When Ti₃Pt₃Ge₂Si (P3m1, no. 156) ((0001) in-plane biaxial strain of +1%) is calculated with PET-OMat-S (machine-learned potential), the volume is 18 Å³/atom.
We ran DFT-PBE on HfZr2Ti3N6 (P3m1) (+0.5% biaxial strain in the (11-20) plane) and found that its volume is 11 Å³/atom.